First-principles data

GaAlZnSe₂Te₂ (C2) was studied in PBEsol, where its B0 equals 38 GPa.
Within SevenNet-0 (machine-learned potential), HgSbP (R3m) (remark: doubtful: it relaxed to a cell whose proportions differ from the given one's by over 8%) is found to have a B0 of 17 GPa.
ZnPt₆Nb (P4/mmm) was studied in SevenNet-0 (machine-learned potential), where its B0 equals 220 GPa.
Zn₆SSe₂Te₃ (Pm) was studied in PET-OMat-S (machine-learned potential), where its B0 equals 49 GPa.
Y2AuPd3 (P4mm) was studied in SevenNet-0 (machine-learned potential), where its B0 equals 100 GPa.
Within PBEsol, BiZrPt₁₆ (C2/m) is found to have a B0 of 252 GPa.
LiSnCl₃ (lithium tin trichloride) (P1) was studied in MACE-MPA-0 (machine-learned potential), where its B0 equals 10 GPa.
Within PBEsol, Cr4AlGa (P4/nmm) is found to have a B0 of 206 GPa.